Calculated properties

crystal, symmetry, system, functional, remark, result, experimental value
HgZn7Te8, No. 6, +3% biaxial strain in the (010) plane, DFT-PBEsol, -, harmonic mean of the directional hole effective masses 0.135 mₑ; strain energy 14.06 meV/atom; average in-plane stress (tensile positive) 2.618 GPa, -
NaBiTi2O6, No. 146, -, DFT-r2SCAN, -, density 5.991 g/cm³; average nearest-neighbour interatomic distance 1.973 angstrom; unit cell dimension a 5.465 angstrom; lattice parameter c 13.62 angstrom, "Na0.5Bi0.5TiO3 (alloy, rhombohedral perovskite, R3c): density = 6.01 g/cm³ (ceramic, X-ray density, powder XRD Rietveld)"
ZrTa4C5, No. 166, -2% biaxial strain in the (0001) plane, DFT-PBE, -, mean atomic volume 11.2 Å³ per atom, -
Ba2FeGe2O7, P-421m, -, PBE+U, -, magnetization M 0.00 Bohr magnetons per atom, -
MgZn2O3, No. 36, +1.5% shear strain between [010] and [100], rigid-ion Morse (force field), -, strain energy 0.276 meV/atom; shear stress τ 0.502 GPa, -
BaLaFe4O7, No. 186, -, PBE+U, -, largest atomic spin magnetic moment 4.150 μB, -
HfWSi2, No. 123, -, PET-OMAD-S (machine-learned potential), -, Voigt–Reuss–Hill shear modulus 29.31 GPa; E_VRH 83.21 GPa; VRH Poisson's ratio 0.419; longitudinal sound speed in the polycrystalline material 4.354 km/s; polycrystalline transverse sound velocity 1.623 km/s; Debye temperature (elastic) 219.4 K, -
alpha-NiS, -, +2% biaxial strain in the (0001) plane, DFT-PBEsol, -, lattice strain perpendicular to the (0001) planes -1.739 %, -
Ge2SeTe, Cm, Cm order with 56% unlike pairs, DFT-r2SCAN, -, mean atomic volume 26.0 Å³ per atom, -
NaBiSn2O6, No. 12, -, MACE-MPA-0 (machine-learned potential), -, wavenumber of the lowest-lying optical phonon at the Brillouin zone centre (negative if imaginary) -73.93 cm^-1, -
BaSrGe2O6, No. 123, -, rigid-ion Morse (force field), -, B0 194 GPa, -
RuCoPdSi6, No. 156, -, PET-OMat-S (machine-learned potential), without LO-TO splitting, highest phonon wavenumber at q = 0 (without LO–TO splitting) 362 cm^-1, -